PBEsol run on Be2Mg3Se2Te3 (R3m), -1% biaxial strain in the (0001) plane finished: conduction-band effective mass = 0.21 m₀
HISS run on NaIrS2 (P-3m1, trigonal) finished: conduction-band effective mass = 0.41 m₀
r²SCAN run on lithium persulfide (LiS) (P63/mmc, hexagonal), biaxially strained by +4.5% in the (0001) plane, cell otherwise fixed finished: conduction-band effective mass = 0.66 m₀
HSE06 run on RbKCu2C4 (P-4m2), at 4 GPa finished: conduction-band effective mass = 0.35 m₀